First-principles data

HSE06 run on h-boron nitride in P63/mmc, silicon-oxygen pair (Si_B–O_N), at the measured lattice, charge -1, spin 1/2, about C1 symmetry, nucleus: B with 3 N at 1.43 to 1.46 Å, 2.98 Å from the atom with the most spin (remark: this charge is never the stable one; in a test radical the isotropic part was over 25% off the all-electron value) finished: principal ¹¹B hyperfine value (smallest in size) = -1.04 MHz, principal ¹¹B hyperfine value (middle in size) = -1.31 MHz, principal ¹¹B hyperfine value (largest in size) = 5.08 MHz, core-polarization part of the isotropic ¹¹B hyperfine coupling = -1.65 MHz